AgCa$_{2}$ [P$\bar{6}$2m, no. 189]
functional: PBEsol
B$_{0}$: 32 GPa

PtPdGe [P3m1, no. 156]
functional: PBEsol
B$_{0}$: 164 GPa

PdNi$_{3}$Sr$_{4}$Se$_{8}$ [C2/m, no. 12]
functional: SevenNet-0 (machine-learned potential)
remark: doubtful: it relaxed to a cell whose proportions differ from the given one's by over 8%
B$_{0}$: 32 GPa

Li3AgPb4Te4F4 [I-42m]
functional: PET-MAD-S 1.6 (machine-learned potential)
B$_{0}$: 45 GPa

SnCu$_{2}$Ca$_{2}$ [C2/c, no. 15]
functional: PBEsol
B$_{0}$: 57 GPa

ordered RuGe$_{0.5}$Si$_{0.5}$ [P2$_{1}$, no. 4]
functional: PBEsol
B$_{0}$: 213 GPa

CuNi$_{4}$Pt$_{5}$ [P4/mmm, no. 123]
functional: PBEsol
B$_{0}$: 245 GPa

Ti$_{6}$ZrSb$_{6}$ [P6/mmm, no. 191]
functional: PET-MAD-S 1.6 (machine-learned potential)
B$_{0}$: 97 GPa

ScPt5Zn4 [P4/mmm]
functional: PBEsol
B$_{0}$: 193 GPa

Ga6P5As [C2]
functional: r²SCAN
B$_{0}$: 85 GPa

Sn$_{3}$InAu$_{4}$Cd$_{4}$ [P$\bar{4}$3m, no. 215]
functional: PET-OMat-S (machine-learned potential)
B$_{0}$: 63 GPa

In$_{2}$F$_{3}$ [C2/m, no. 12]
functional: PET-MAD-S 1.6 (machine-learned potential)
B$_{0}$: 36 GPa

CoCuSnBi [P3m1]
functional: PBEsol
B$_{0}$: 103 GPa

SnHf$_{3}$Te$_{4}$ [I4mm, no. 107]
functional: rVV10
B$_{0}$: 39 GPa

AgBS$_{2}$ [P2$_{1}$, no. 4]
functional: PBEsol
B$_{0}$: 45 GPa

YHf2Zr3N6 [C2/m]
functional: SevenNet-l3i5 (machine-learned potential)
B$_{0}$: 242 GPa